At the r2SCAN+SOC level, Hf4GeSi (space group P4/mcc, tetragonal) shows a DOS within ~0.4 eV of EF of 0.400 states/eV per atom.
According to rVV10, neutral F in an interstitial position (F_i) in Bi2Sb2SeTe5 (space group C2/m, monoclinic) (30 atoms/cell) has a calculated largest energy gap near the Fermi level of 0.209 eV and a calculated HOMO-LUMO gap of 0.000 eV.
At the PET-OMAD-S (machine-learned potential) level, Sc8C2N2SeS3 (space group C2/m, monoclinic) shows a heat of formation of -1.70 eV atom⁻¹.
At the DFT-LDA level, neutral interstitial Pt (Pt_i) in Pt5Se8Te2 (space group P-3m1, trigonal) (vs. pure elements, 45 atoms/cell) (remark: doubtful: it includes the strain energy of another functional's geometry) shows an E_form of 0.86 eV.
At the r2SCAN meta-GGA level, Sn replacing Cr (SnCr) in Cr2Si2O7 (space group C2/m, monoclinic) (sublattice concentration 1/6) (remark: not the ground state) shows a maximum atom-resolved spin moment of 2.578 μ_B.
According to PET-OMAD-S (machine-learned potential), IrPt3B8 (space group Fmm2, orthorhombic) has a highest Γ-point phonon frequency of the simulation cell of 818.1 1/cm.
According to HSE06 hybrid DFT, Cs2LiSb (space group Cmcm, orthorhombic) has a heat of formation of -0.53 eV atom⁻¹.
At the DFT (PBEsol) level, In substituting for Pd in SrPdP (space group P213) (1 in 8) shows a ΔE_sub of 1.81 eV.
According to r2SCAN+SOC, Li replacing Ag (LiAg) in LaRhAgGa2 (space group Cmme, orthorhombic) (sublattice concentration 1/6) (remark: doubtful: it includes the strain energy of another functional's geometry) has a ΔE_sub of 0.07 eV.
According to HISS, Ti4Nb4Mo4Co3Cu (space group P-43m, cubic) (remark: doubtful: it includes the strain energy of another functional's geometry) has a ΔH_mix relative to TiNbMoCo (F-43m) and TiNbMoCu (F-43m) of 27.53 meV atom⁻¹.
According to r2SCAN meta-GGA, a neutral Ir-on-Sn antisite defect (IrSn) (4-fold site) in CaIr2Sn2 (space group P4/nmm, tetragonal) (vs. pure elements, 30 atoms/cell) has an E_form of 1.29 eV.
At the HSE06 hybrid DFT level, Ba5Sb4 (space group Cmce, orthorhombic) shows a mean atomic volume of 41.4 Å^3/atom.